When Hf₅TiC₆ [C2/m, monoclinic] is calculated with PET-MAD-S 1.6 (machine-learned potential), the shear modulus (Hill average) is 176.5 GPa and the Young's modulus (Hill average) is 418.3 GPa.

We ran PET-OMAD-S (machine-learned potential) on In₂AlAs₂Sb [P3m1, trigonal] and found that its shear modulus (Hill average) is 24.16 GPa, its Young's modulus (Hill average) is 62.67 GPa, its elastic constant C11 is 85.45 GPa, its elastic constant C12 is 34.57 GPa, its elastic constant C13 is 30.79 GPa and its elastic constant C33 is 101.2 GPa.

When ordered Al₀.₇₅In₀.₂₅As [P4̄3m, cubic] is calculated with DFT (PBEsol), the shear modulus (Hill average) is 35.50 GPa, the Young's modulus (Hill average) is 90.71 GPa, the energy of mixing from InAs and AlAs in the F-43m structure is 8.759 meV/atom, the Poisson's ratio (Hill average) is 0.278, the Vickers hardness (empirical estimate) is 5.361 GPa and the longitudinal speed of sound in a polycrystal is 5.199 km/s.

We ran EAM (force field) on L12 Ag₃Au [Pm3̄m, cubic] and found that its shear modulus (Hill average) is 34.33 GPa, its Young's modulus (Hill average) is 93.52 GPa and its energy of mixing from Ag and Au in the Fm-3m structure is 10.36 meV/atom.

When TiTaW₂ [P3̄m1, trigonal] is calculated with SevenNet-0 (machine-learned potential), the shear modulus (Hill average) is 40.29 GPa, the Young's modulus (Hill average) is 114.1 GPa, the elastic constant C11 is 277.7 GPa, the elastic constant C12 is 203.3 GPa, the elastic constant C13 is 190.4 GPa and the elastic constant C33 is 312.1 GPa.

We ran PET-OMat-S (machine-learned potential) on Ca2Ni6P5 [I4/mmm] and found that its shear modulus (Hill average) is 69.22 GPa, its Young's modulus (Hill average) is 175.7 GPa, its elastic constant C11 is 232.4 GPa, its elastic constant C12 is 64.55 GPa, its elastic constant C13 is 82.22 GPa and its elastic constant C33 is 218.8 GPa.

We ran PET-OMat-S (machine-learned potential) on In2PSb [R3m] and found that its shear modulus (Hill average) is 20.62 GPa, its Young's modulus (Hill average) is 53.42 GPa, its elastic constant C11 is 75.40 GPa, its elastic constant C12 is 27.65 GPa, its elastic constant C13 is 24.90 GPa and its elastic constant C33 is 86.52 GPa.

When Ti₂MnCo [P4/mmm, tetragonal] is calculated with MACE-MPA-0 (machine-learned potential), the shear modulus (Hill average) is 74.08 GPa, the Young's modulus (Hill average) is 194.1 GPa, the elastic constant C11 is 307.1 GPa, the elastic constant C12 is 105.7 GPa, the elastic constant C13 is 110.3 GPa and the elastic constant C33 is 267.0 GPa.

We ran DFT (PBEsol) on ordered PbSe₀.₇₅S₀.₂₅ [Pm3̄m, cubic] and found that its shear modulus (Hill average) is 29.57 GPa, its Young's modulus (Hill average) is 74.63 GPa, its energy of mixing from PbSe and PbS in the Fm-3m structure is 9.448 meV/atom, its Poisson's ratio (Hill average) is 0.262, its longitudinal speed of sound in a polycrystal is 3.418 km/s and its transverse speed of sound in a polycrystal is 1.941 km/s.

When Nb3Co8Al [C2/m] is calculated with MACE-MPA-0 (machine-learned potential), the shear modulus (Hill average) is 81.85 GPa, the Young's modulus (Hill average) is 218.5 GPa, the highest zone-centre vibration of the computed cell is 402.8 cm⁻¹, the Poisson's ratio (Hill average) is 0.335, the longitudinal speed of sound in a polycrystal is 6.175 km/s and the transverse speed of sound in a polycrystal is 3.078 km/s.

When GaAl₄P₃As₂ [Imm2, orthorhombic] is calculated with PET-MAD-S 1.6 (machine-learned potential), the shear modulus (Hill average) is 44.37 GPa, the Young's modulus (Hill average) is 110.8 GPa, the Poisson's ratio (Hill average) is 0.249, the Vickers hardness (empirical estimate) is 6.700 GPa, the longitudinal speed of sound in a polycrystal is 6.380 km/s and the transverse speed of sound in a polycrystal is 3.689 km/s.

When Cd₆Hg₂SeSTe₆ [R3m, rhombohedral] is calculated with PET-MAD-S 1.6 (machine-learned potential), the shear modulus (Hill average) is 13.19 GPa, the Young's modulus (Hill average) is 35.68 GPa, the elastic constant C11 is 63.86 GPa, the elastic constant C12 is 31.99 GPa, the elastic constant C13 is 27.32 GPa and the elastic constant C33 is 62.90 GPa.

When Ba4ZrSnTi2O12 [Pmm2] is calculated with rigid-ion Morse (force field) (remark: doubtful), the shear modulus (Hill average) is 95.26 GPa, the Young's modulus (Hill average) is 239.4 GPa, the highest zone-centre vibration of the computed cell is 881.4 cm⁻¹, the energy of mixing from Ba2SnTiO6 and Ba2ZrTiO6 in the Amm2 structure is -0.930 meV/atom, the Poisson's ratio (Hill average) is 0.257 and the longitudinal speed of sound in a polycrystal is 6.755 km/s.

We ran SevenNet-0 (machine-learned potential) on BiGaO₃ [R32, rhombohedral] and found that its shear modulus (Hill average) is 43.27 GPa, its Young's modulus (Hill average) is 118.5 GPa, its elastic constant C11 is 247.8 GPa, its elastic constant C12 is 145.8 GPa, its elastic constant C13 is 108.8 GPa and its elastic constant C33 is 172.6 GPa.

When ZnSiN₂ [P3m1, trigonal] is calculated with MACE-MPA-0 (machine-learned potential), the shear modulus (Hill average) is 87.13 GPa, the Young's modulus (Hill average) is 222.3 GPa, the elastic constant C11 is 289.1 GPa, the elastic constant C12 is 105.1 GPa, the elastic constant C13 is 76.16 GPa and the elastic constant C33 is 401.7 GPa.

We ran MACE-MPA-0 (machine-learned potential) on W₂Ta₂SeSTe₆ [Pm, monoclinic] and found that its shear modulus (Hill average) is 14.60 GPa, its Young's modulus (Hill average) is 36.19 GPa, its highest zone-centre vibration of the computed cell is 252.1 cm⁻¹, its energy of mixing from WTaSeTe3 and WTaSTe3 in the Pm structure is 4.211 meV/atom, its Poisson's ratio (Hill average) is 0.240 and its longitudinal speed of sound in a polycrystal is 2.263 km/s.